Formula & Space group & System & Theory & Remark & Result \\
\hline
YGaO3 & No. 12 & - & r2SCAN & - & computed smallest direct gap 3.646 eV \\
Sn2SSe & - & two-dimensional structure, +3.2% uniaxial strain in its plane, at right angles to a shortest lattice vector & PBE & - & electron affinity 3.45 eV \\
CoPd2Ni & No. 8 & - & PBEsol & - & density of states within about 0.2 eV of the Fermi level 1.229 states/eV per atom; mean Fermi velocity 2.527 10⁵ m/s; spin polarisation near the Fermi level -76.12 %; largest spin moment on one atom 1.986 μB \\
Ta2NbCN2 & Cm & - & revTPSS & doubtful: it includes the strain energy of another functional's geometry & formation energy -0.90 eV per atom \\